{"compound": "Hg₂Zn₃S₄Se", "space_group": "R3m", "system": "(112̄0) facet, 5.9 Å slab", "method": "HSE06", "calculated energy gap [eV]": 2.65}
{"compound": "PtNiAl₃", "space_group": "P3m1", "system": "(112̄0) facet, 8.2 Å slab", "method": "r²SCAN+rVV10", "remark": "doubtful: it includes the strain energy of another functional's geometry", "E_surf [J m⁻²]": 1.89}
{"compound": "TiTaSi₂", "space_group": "R3̄m", "method": "PBE", "formation energy [eV/atom]": -0.27}
{"compound": "As4P3Br3", "space_group": "Cm", "system": "sheet, 1 layer", "method": "PBE+D3(BJ)", "average nearest-neighbor distance [angstrom]": 2.496, "thickness t measured between outermost atomic centres [angstrom]": 4.221, "unit-cell parameter a [angstrom]": 3.602, "b-axis length [angstrom]": 24.07}